DFT (PBEsol) gives ordered Ca3Sn0.5Ge0.5O (#123) (biaxial ε∥ = +2.4%, (001) plane) an energy difference ΔE with respect to the unstrained lattice of 9.720 meV atom⁻¹ and a ⟨σ∥⟩ (tension positive) of 3.020 GPa.
PET-MAD-S 1.6 (machine-learned potential) predicts that YRu3Si2 (#191) (biaxial ε∥ = +3%, (10-10) plane) has an energy difference ΔE with respect to the unstrained lattice of 29.04 meV atom⁻¹ and a ⟨σ∥⟩ (tension positive) of 9.388 GPa.
DFT-LDA predicts that Ni2In3 (#164) (+2% (0001) biaxial strain, out-of-plane dimension fixed) (remark: doubtful) has an energy difference ΔE with respect to the unstrained lattice of 11.59 meV atom⁻¹.
PET-OMat-S (machine-learned potential) predicts that Sn4CuAu3 (#164) (+2% (0001) biaxial strain, out-of-plane dimension fixed) has an energy difference ΔE with respect to the unstrained lattice of 8.570 meV atom⁻¹ and a ⟨σ∥⟩ (tension positive) of 2.867 GPa.
DFT (PBEsol) gives K3As (#225) (+2% (110) biaxial strain, out-of-plane dimension fixed) an energy difference ΔE with respect to the unstrained lattice of 2.841 meV atom⁻¹ and a ⟨σ∥⟩ (tension positive) of 0.696 GPa.
MACE-MPA-0 (machine-learned potential) predicts that ordered AlP0.75As0.25 (#160) (shear strain of +6.75% between the [1-100] and [0001] directions) has an energy difference ΔE with respect to the unstrained lattice of 11.52 meV atom⁻¹ and a τ of 2.565 GPa.
DFT (PBEsol) gives LaAgPb5 (#123) (biaxial ε∥ = -0.75%, (001) plane) (remark: doubtful) an energy difference ΔE with respect to the unstrained lattice of 0.191 meV atom⁻¹.
PET-OMat-S (machine-learned potential) gives a free-standing 2D crystal of VSnSe4 (+0.75% equibiaxial in-plane strain) an energy difference ΔE with respect to the unstrained lattice of 0.944 meV atom⁻¹ and a mean in-plane 2D stress (positive = tensile) of 0.497 N/m.
HSE03 gives ordered CuIn0.5Ga0.5O2 (#164) (biaxial ε∥ = +1.6%, (10-10) plane) (remark: doubtful: it includes the strain energy of another functional's geometry) an energy difference ΔE with respect to the unstrained lattice of 11.28 meV atom⁻¹.
DFT (PBEsol) predicts that NaCuHfSe3 (#62) (+2.4% uniaxial strain parallel to [001]) has an energy difference ΔE with respect to the unstrained lattice of 3.254 meV atom⁻¹ and a uniaxial stress (tension positive) of 2.035 GPa.
optB88-vdW predicts that ordered AlAs0.5Sb0.5 (#160) (-1% uniaxial strain parallel to [11-20]) has an energy difference ΔE with respect to the unstrained lattice of 0.767 meV atom⁻¹ and a uniaxial stress (tension positive) of -0.921 GPa.
DFT-LDA gives Pb2AlNbO6 (#25) (biaxial ε∥ = -1.5%, (001) plane) (remark: doubtful) an energy difference ΔE with respect to the unstrained lattice of 5.822 meV atom⁻¹.